DFT results

Calculations on the reaction MoHCp(CO)3(g) → Mo(s) + 1/2 C2H4(g) + 2 C2H2(g) + 3 CO(g) with RPBE//rev-vdW-DF2 (remark: this method missed its lab check, putting depositions too far uphill) yield a reaction energy without zero-point or thermal corrections of 6.25 eV, a Gibbs reaction energy at 200 °C, all gases at 1 bar each of 2.63 eV, a Gibbs reaction energy at 300 °C, all gases at 1 bar each of 1.93 eV and a Gibbs reaction energy at 400 °C, all gases at 1 bar each of 1.24 eV. Calculations on the aqueous Si(CH<sub>2</sub>SiH<sub>3</sub>)F<sub>2</sub>-CH<sub>2</sub>SiH<sub>3</sub> + HF reaction (Si-C cleavage, SiC or SiCO cluster model) (with 3 extra explicit water molecules and 1 M etchant, via an associative route) with B3LYP-D4/C-PCM (remark: this method missed its lab check) yield a free energy difference at 25 °C between the two points that fix the ωB97M-V barrier (upper minus lower) of 174.5 kJ/mol. Calculations on Cu on Hf's site in monoclinic HfO2 (P21/c) (net spin 2 μB at charge +1 and 1 μB at charge 0) with DD-r²SCAN + one-dimensional multiphonon theory with HSE06 coupling (remark: the same atoms are lower as another defect; the spin is unsure; the host also self-traps holes; from an extrapolated curve; near or past the s-wave limit, so it only shows fast capture; such values missed their lab check badly, and real capture can be far faster) yield a direct MPE hole capture cross section at room temperature (initial charge 0) of 3e-14 cm². Calculations on the reaction N-AlMe(OiPr)* + NH2 → N-Al(OiPr)(CH2)* + NH3 (hydrogen abstraction by a radical; following N-H* + AlMe2(OiPr) → N-AlMe(OiPr)* + CH4; the grafted Al is bonded to one N and one NH2 of the surface) on (10-10)-oriented AlN functionalized with a single NH<sub>2</sub> at every surface Al site and a single H at every surface N site (simulation box cross-sectional area: 0.93 nm2) with transition-state theory on RPBE//r²SCAN+rVV10 (remark: not checked against measurements) yield a common logarithm of the reaction rate in s⁻¹ per open site under 1 Torr of reactant gas at 100 °C of 1.2, a common logarithm of the reaction rate in s⁻¹ per open site under 1 Torr of reactant gas at 200 °C of 1.6, a common logarithm of the reaction rate in s⁻¹ per open site under 1 Torr of reactant gas at 300 °C of 1.9 and a common logarithm of the reaction rate in s⁻¹ per open site under 1 Torr of reactant gas at 400 °C of 2.2. Calculations on Mg<sub>2</sub>Hg (Pnma) (r²SCAN geometry, b < a < c setting) with LAK yield an average Fermi velocity of 10.8 ×10⁵ m/s. Calculations on CH<sub>3</sub> adsorbed on TiN(111) with a full monolayer of NH at the next N lattice sites (molecular adsorbate, areal density 1.08 nm⁻²) with r²SCAN+rVV10 (remark: not checked against measurements; an idealized termination; at best metastable, as a reacted form is lower in r2SCAN+rVV10; a bond of the surface opens) yield an adsorption energy, defined as E(adsorbate/surface) − E(surface) − E(free adsorbate) of -1.30 eV. With HISS, we obtain for a near-interface Si dangling bond with three O neighbours in SiO<sub>2</sub> on the polar 4H-SiC surfaces (4.6 Å into the amorphous SiO2 from interface 1, the Si face, (0001), of 4H-SiC against SiO2, total charge 0, reaction: Si• + HF → Si-F + H) (remark: one path at one site in one model; the released atom ends up bonded, not free; an end point may not be fully relaxed; the reactants have a lower arrangement; not checked against measurements) an E<sub>IS</sub> − E(DB⁰) − E(HF, gas) of -0.11 eV. Calculations on an In atom (bonded to 5 O at 2.08 to 2.24 Å) in amorphous 5:1:3 indium-gallium-zinc oxide (defect-free, melt-quenched sample 3) with HSE06 on r²SCAN geometries (remark: such values missed their lab check, which had only other elements; a learned potential made the glass) yield a nuclear quadrupole interaction constant C_Q(¹¹⁵In) of -215 MHz. Calculations on Br on O's site in MgO (Fm-3m) (charge +1, no free-carrier scattering) with PBEsol (partly with r²SCAN force constants) + T-matrix and Boltzmann transport (remark: the same calculation in r2SCAN missed its lab check on dopants that give free carriers; the defect's scattering is probably a little low) yield a n<sub>defect</sub> for a 10% reduction in κ<sub>L</sub> at room temperature of 1.9e+19 cm⁻³ and a n<sub>defect</sub> for a 50% reduction in κ<sub>L</sub> at room temperature of 3.1e+20 cm⁻³. Calculations on the surface reaction SiCl<sub>3</sub>CH<sub>3</sub>(ad) → CH<sub>3</sub>(ad) + SiCl<sub>3</sub>(ad) on Si-terminated TiSi<sub>2</sub>(021) (C49 phase, axis order a < c < b) with harmonic transition-state theory on RPBE//rev-vdW-DF2 (remark: the reactant is unbound in this method, so this means little) yield a decadic logarithm of the forward rate coefficient in s⁻¹ at 200 °C of -10.7, a decadic logarithm of the forward rate coefficient in s⁻¹ at 300 °C of -6.7 and a decadic logarithm of the forward rate coefficient in s⁻¹ at 400 °C of -3.9. Calculations on gaseous MoOFCl⁻ (doublet, anion of: chlorofluorooxomolybdenum) with ωB97M-V//ωB97X-D3(BJ) yield a quartet–doublet electronic energy gap (E<sub>Q</sub> − E<sub>D</sub>) of 0.37 eV. Calculations on polar orthorhombic (Pca21) Hf0.5Zr0.5O2 with Ce on 12.5% of the cation sites ((111) film at -2% biaxial strain, one quasi-random Hf14Zr14Ce4O64 cell) with r²SCAN+rVV10 (remark: not checked against measurements) yield an a-axis lattice constant of 5.235 Å, a lattice parameter b of 5.065 Å and a c-axis length of 5.104 Å. Calculations on Dy-doped layered hexagonal GaN (25% of cation sites, layers held flat) (fully relaxed Ga<sub>36</sub>Dy<sub>12</sub>N<sub>48</sub> supercell, one special quasi-random structure) with DFT (LDA) (remark: not checked against measurements) yield an energy relative to the wurtzite phase of 304.1 meV per formula unit. Calculations on the reaction Ir(MeCp)(chd)(g) + 9/2 H2(g) → Ir(s) + 6 C2H4(g) (chd: 1,3-cyclohexadiene) with rev-vdW-DF2 (remark: this method missed its lab check, putting depositions too far uphill) yield a reaction energy without zero-point or thermal corrections of 0.55 eV, a Gibbs reaction energy at 200 °C, all gases at 1 bar each of -0.30 eV, a Gibbs reaction energy at 300 °C, all gases at 1 bar each of -0.58 eV and a Gibbs reaction energy at 400 °C, all gases at 1 bar each of -0.83 eV. With unimolecular rate theory on PBE0-D3(BJ), we obtain for gaseous Ni(PF3)4 (at 10 Pa with 100 Pa N<sub>2</sub> as the bath gas) (remark: the same calculation in ωB97M-V missed its lab check on main-group rates) a log10 of the upper-bound overall first-order rate of one-step unimolecular decomposition in s⁻¹ at 100 °C of -0.3, a log10 of the upper-bound overall first-order rate of one-step unimolecular decomposition in s⁻¹ at 200 °C of 4.2, a log10 of the upper-bound overall first-order rate of one-step unimolecular decomposition in s⁻¹ at 300 °C of 6.2, a log10 of the upper-bound overall first-order rate of one-step unimolecular decomposition in s⁻¹ at 400 °C of 6.6 and a lower bound on decomposition temperature T<sub>dec</sub>, defined by a total one-step unimolecular rate of 0.01 s⁻¹ of 70 °C. Calculations on the reaction AsH3 → AsH2* + H* (with the H going to the surface's O) on amorphous Al<sub>2</sub>O<sub>3</sub> surface with an OH density of 7.2 nm⁻² (1.11 nm² of surface per supercell) with HSE06-D3(BJ)//r²SCAN+rVV10 (remark: r2SCAN+rVV10 missed its lab check on barriers; a lower path may exist; one patch of a glass that a learned potential made; the slab has a lower form) yield an activation barrier relative to the adsorbed state of 1.29 eV and a transition-state level, with the zero of energy at the separated reactants of 0.81 eV.